Computed values

a freestanding Hf$_{0.5}$Zr$_{0.5}$O$_{2}$ membrane with ($\bar{1}$11) faces and 6 cation layers, derived from the monoclinic P21/c polymorph (Hf and Zr in alternate planes, bare, doped with 1 Ta for Hf and 1 N for O per 44 Å² cell, dopants in the second cation layer) was studied in LDA on r2SCAN+rVV10 geometries (remark: not checked against measurements), where its solution energy, taking up monoclinic TaON and giving off monoclinic HfO$_{2}$ equals 0.324 eV per Ta and its dopant-induced shift in the vacuum-level step ΔE$_{vac}$ (dopant side minus far side) equals 0.10 eV. Within LDA on r2SCAN+rVV10 geometries, a freestanding ZrO$_{2}$ membrane with (001) faces and 6 cation layers, derived from the monoclinic P21/c polymorph (2×1 cell, bare, 1 Ta on Zr sites and 1 N on O sites per 54 Å² cell, dopants in the second cation layer) (remark: not checked against measurements) is found to have a solution energy, taking up monoclinic TaON and giving off monoclinic ZrO$_{2}$ of 0.571 eV per Ta and a dopant-induced shift in the vacuum-level step ΔE$_{vac}$ (dopant side minus far side) of 0.24 eV.